Simulation summary

Task: estimate the ωB97M-V/C-PCM//B3LYP-D4 result for the breaking of the Si-O bond in a cluster model of SiO<sub>2</sub>, SiF<sub>3</sub>-OSi(OH)<sub>3</sub>, on reaction with H<sub>3</sub>PO<sub>4</sub> in the aqueous phase (4 additional explicit water molecules, 1 M etchant, associative mechanism) (remark: this method missed its lab check).
Answer: relative Gibbs energy of the pre-reactive complex (25 °C, separated reactants as zero) 19.6 kJ mol⁻¹, Gibbs free energy of the first transition state (Si-O bond formation) relative to the separated reactants at 25 °C 24.0 kJ mol⁻¹, free-energy difference at 25 °C (first intermediate, an adduct, minus separated reactants) 14.2 kJ mol⁻¹, G(TS2) − ΣG(isolated reactants) for the Si–O bond-forming step at 25 °C 38.4 kJ mol⁻¹, relative Gibbs energy of the adduct INT2 (25 °C, separated reactants as zero) 26.9 kJ mol⁻¹ and ΔG‡ for H transfer via TS3 measured from the separated reactants at 25 °C 36.8 kJ mol⁻¹

Task: estimate the r2SCAN+rVV10 result for the band of the O-H stretch of hydrogen-bonded OH bonded to two Hf (the lower in wavenumber of 2 such; one mode per cell) at the reacting site after the step N-H* + MoO2Cl2 → N-MoO2Cl* + HCl on monoclinic HfO<sub>2</sub>(001) surface after amination, with 3.8 bridging NH<sub>2</sub> per nm² and 3.8 bridging OH per nm² (slab model with a cell area of 1.1 nm²) (remark: not checked against measurements; the product may have lower forms).
Answer: I<sub>IR</sub> per cell (E ⊥ surface) 1.6 km/mol

Task: estimate the PBE0-D4//rev-vdW-DF2 result for solid-state BiF<sub>5</sub> (chain structure, space group I4/m, 1 formula unit per primitive cell) (remark: the same calculation in rev-vdW-DF2 missed its lab check on differences between like compounds; melting and decomposition are ignored; the crystal's bond lengths may be wrong, to judge by measurements).
Answer: log₁₀(P<sub>sat</sub>/Pa) at 0 °C -4.6, log₁₀(P<sub>sat</sub>/Pa) at 25 °C -2.9, log₁₀(P<sub>sat</sub>/Pa) at 50 °C -1.5, log₁₀(P<sub>sat</sub>/Pa) at 100 °C 0.8 and T<sub>sub</sub> at a vapor pressure of 1 Torr 412 K

Task: estimate the RPBE result for Cl interface diffusion at the Cu(111) ∥ TaN(0001) CSL interface (WC-type TaN, N termination) (coincidence-site match of 4:3 surface cells, θ = 30°, TaN strain -0.6%, -0.6%) (remark: the same calculation in r2SCAN missed its lab check; an idealized interface).
Answer: energy barrier for migration along [-101] of the pair formed by Cl on a Cu site and a Cu vacancy 0.67 eV and energy barrier for migration along [1-21] of the pair formed by Cl on a Cu site and a Cu vacancy 0.67 eV

Task: estimate the r2SCAN result for C substitution for Si at the (131) TB of C54 TiSi<sub>2</sub> (solute coverage of one atom per 0.73 nm², a < b < c setting) (remark: not checked against measurements).
Answer: free-surface segregation energy from its most stable form, off the lattice sites beside an empty Si site, in bulk TiSi2 (negative if bound) (solute left where the cleavage finds it) -1.19 eV

Q: What does PBEsol ΔSCF on r2SCAN+rVV10 geometries give for a surface Al atom (bonded to 5 O; 1.4 Å below the adsorbate-free surface's top heavy atom) beside intact adsorbed WOCl4 on hydroxylated α-Al<sub>2</sub>O<sub>3</sub>(0001) surface with 15.3 bridging OH groups per nm² (surface coverage 0.73 nm⁻²) (remark: its lab check passed, but had no case like this; a bond of the surface opens)?
A: The Al 2p3/2 binding energy shift relative to the substrate peak is 0.46 eV.

Q: What does ωB97X-D3(BJ) give for the transition state of the gas-phase ligand exchange Ti(N(CH3)2)2Cl2 + Al(CH3)3 → Ti(N(CH3)2)(CH3)Cl2 + Al(N(CH3)2)(CH3)2 (singlet pathway)?
A: The distance between the Ti and N atoms of the bond being broken is 1.86 Å, the MBO(Ti–N) for the breaking bond is 1.05, the distance between the Al and C atoms of the bond being broken is 2.92 Å, the MBO(Al–C) for the breaking bond is 0.10, the bond-forming Ti···C distance is 2.09 Å and the MBO of the forming Ti–C bond is 1.09.

Task: estimate the r2SCAN+rVV10 result for the band of the rock of CH3 bonded to N (mixed with the rock of CH3 bonded to C; the higher in wavenumber of 2 such; 2 modes per cell) at the reacting site before the step O-H* + (O)2Hf(NEtMe)2* → (O)3Hf(NEtMe)* + HNEtMe (earlier: Hf(NEtMe)4 binds at O-H and loses NEtMe as HNEtMe, then the grafted group loses NEtMe as HNEtMe to another O-H) on OH-terminated amorphous SiO<sub>2</sub> (4.1 OH nm⁻²) (slab model with a cell area of 1.5 nm²) (remark: such values missed their lab check in r2SCAN+rVV10; one small patch, and a learned potential made the glass).
Answer: intensity-weighted ⟨ν̃_harm⟩ 1236 cm-1

Q: What does PW6B95-D3(BJ)//ωB97X-D3(BJ) give for the product complex of the vapor-phase ligand redistribution Ir(CH<sub>3</sub>)F<sub>5</sub> + Al(CH<sub>3</sub>)<sub>3</sub> → Ir(CH<sub>3</sub>)<sub>2</sub>F<sub>4</sub> + Al(CH<sub>3</sub>)<sub>2</sub>F (on the quartet potential energy surface) (remark: not checked against measurements; strong spin-orbit coupling is left out)?
A: The ΔH(298 K) relative to separated reactants is -456.2 kJ mol⁻¹.

Task: estimate the G0W0@ωB97X-D3(BJ)//ωB97X-D3(BJ) result for gaseous RuF2(CO)2 (name: dicarbonyldifluororuthenium) (remark: not checked against measurements; a ground state's spin is unsure).
Answer: vertical ionization energy from occupied level 7 (counted from the HOMO, degenerate levels as one) 15.0 eV, vertical ionization energy from occupied level 8 (counted from the HOMO, degenerate levels as one) 17.0 eV, vertical ionization energy from occupied level 9 (counted from the HOMO, degenerate levels as one) 17.2 eV, vertical ionization energy from occupied level 10 (counted from the HOMO, degenerate levels as one) 17.6 eV, vertical ionization energy from occupied level 11 (counted from the HOMO, degenerate levels as one) 17.8 eV and vertical ionization energy from occupied level 12 (counted from the HOMO, degenerate levels as one) 20.3 eV

Task: estimate the B3LYP-D4/C-PCM result for the first transition state in the aqueous cleavage of the Si-N bond of Si(NHSiH3)F2-NHSiH3 (a cluster model of silicon nitride) by OH⁻ with N(CH3)4⁺ (3 further explicit waters, etchant at 1 mol/L, its parts already together, associative path; at this point: Si-O forms and H transfer) (remark: the vibrations don't confirm a saddle).
Answer: distance between the central Si and the leaving N 1.685 Å, imaginary frequency magnitude 25 cm-1, d(Si–O) of the forming bond 3.089 Å and forming bond–leaving group bond angle 81 deg

Q: What does binary-encounter-Bethe (BEB) theory on G0W0 levels//ωB97X-D3(BJ) give for gaseous V(iPr)Cl3 (name: trichloro(isopropyl)vanadium) (remark: not checked against measurements)?
A: The electron-impact ionisation rate coefficient for Maxwellian electrons at kT = 2 eV is 4.1e-16 m³/s, the electron-impact ionisation rate coefficient for Maxwellian electrons at kT = 3 eV is 3.9e-15 m³/s, the electron-impact ionisation rate coefficient for Maxwellian electrons at kT = 5 eV is 2.8e-14 m³/s and the electron-impact ionisation rate coefficient for Maxwellian electrons at kT = 10 eV is 1.5e-13 m³/s.

Task: estimate the r2SCAN result for an In atom (with a share of the trapped electrons; neighbours O at 2.13, 2.13 and 2.22 Å; nearest metal Ga at 2.95 Å; 1.57 Å from the defect) at an O vacancy (charge 0; the missing O was bonded to 2 In and 1 Ga; nearest metals In at 1.6 Å, Ga at 1.7 Å, In at 2.4 Å, Zn at 3.3 Å and In at 3.6 Å) in amorphous phase of In-Ga-Zn-O with 5:1:6 cation stoichiometry (remark: a learned potential made the glass; it may ionize in a larger cell).
Answer: Δn<sub>s</sub> in the atomic sphere relative to the same atom without the defect 0.16

Task: estimate the r2SCAN+rVV10 result for SiF<sub>4</sub>(ads) on clean Pd(111) (coverage 0.95 × 10¹⁴ cm⁻², molecular state).
Answer: Bader charge on the adsorbate (net, positive for electron loss) -0.05 e and Φ(with adsorbate) − Φ(without adsorbate) -0.15 eV

Q: What does HSE06 on r2SCAN geometries give for an O atom (bonded to 3 In; 2.71 Å from the defect) at an O vacancy holding one H (charge -1; as H on metal; the missing O was bonded to 4 In; nearest metals In at 1.9 Å, In at 2.2 Å, In at 2.4 Å, In at 2.4 Å and In at 3.4 Å) in amorphous In2O3 (remark: such values missed their lab check; a learned potential made the glass; it may ionize in a larger cell; metals trap two of the electrons, and in HSE06 such forms are almost never as stable as charge +1; includes a lasting rearrangement of the glass)?
A: The oxygen-17 quadrupolar coupling C_Q is 5.18 MHz.

Task: estimate the PBE0-D3(BJ) on r2SCAN+rVV10 geometries result for the reaction La-O + H2 → La-H + H-O of one molecule with one La-O bond in a-La<sub>2</sub>O<sub>3</sub> (one site picked for a low TS, d(La–O) = 2.44 Å, CN(attacked La) = 6 O, CN(leaving O) = 4 La, ∠La–O–La = 90°, 119°, 137° to the bond) (remark: the same calculation in r2SCAN+rVV10 missed its lab check on reaction energies; a learned potential made the glass; other bonds change too; the search is unsure in glasses with a metal; the attacked bond doesn't fully break).
Answer: energy change on reaction, starting from the free gas and the gas-free glass (negative when favoured) -0.41 eV